orthorhombic MnFe2Sn3 in Cmmm, orthorhombic was studied in HSE, where its theoretical bandgap energy equals 0.00 eV.
Within r²SCAN, orthorhombic ordered Hg0.5Zn0.5S in Pmc21, orthorhombic is found to have a theoretical bandgap energy of 0.98 eV.
CuScSe2 in Pmm2 (at 0.5 GPa) was studied in rVV10, where its theoretical bandgap energy equals 1.35 eV.
monoclinic ordered Cd0.4Zn0.6O in Cm, monoclinic (+2.4% uniaxial strain parallel to [100]) was studied in LMBJ, where its theoretical bandgap energy equals 1.93 eV. In experiments on Cd0.4Zn0.6O (alloy, wurtzite, P63mc), the optical gap is 2.95 eV (direct, electrodeposited polycrystalline film, optical transmission).
Hf4PdZn in Cmmm was studied in HSE, where its theoretical bandgap energy equals 0.00 eV.
Within HSE, monoclinic GeCu2O4 in C2/c, monoclinic (+2.4% uniaxial strain parallel to [100]) is found to have a theoretical bandgap energy of 3.21 eV.
Within LDA, tetragonal ZrGaAl2 in I4/mmm, tetragonal (under 20 GPa) is found to have a theoretical bandgap energy of 0.00 eV.
hexagonal zinc telluride in P6422, hexagonal was studied in evGW0@r2SCAN, where its theoretical bandgap energy equals 1.47 eV. Experimentally, ZnTe (cubic, F-43m) has a band gap of 2.2 eV (298 K).
tetragonal La6ZnGaIn4 in I4/mmm, tetragonal was studied in HSE, where its theoretical bandgap energy equals 0.00 eV.
Within rev-vdW-DF2, orthorhombic CaCo2Ge2 in Fmmm, orthorhombic is found to have a theoretical bandgap energy of 0.00 eV.
Within AM05, tetragonal InAl2PAs2 in I-4m2, tetragonal (-3% [110] uniaxial strain, lateral dimensions fixed) is found to have a theoretical bandgap energy of 1.13 eV.
trigonal Mo3AlNi2 in P3m1, trigonal was studied in HSE, where its theoretical bandgap energy equals 0.00 eV.
MgZnTe2 in P-4m2 was studied in HSE, where its theoretical bandgap energy equals 2.61 eV.
tetragonal CGe2Pb4Si in I-42m, tetragonal was studied in TPSS, where its theoretical bandgap energy equals 0.00 eV.
Within r2SCAN+rVV10, cubic Cr2Co in Fd-3m, cubic ((111) plane strained biaxially by -1%) is found to have a theoretical bandgap energy of 0.00 eV.
Within rMGGAC, tetragonal ordered ZrSi0.5Ge0.5O4 in I-4m2, tetragonal is found to have a theoretical bandgap energy of 5.41 eV.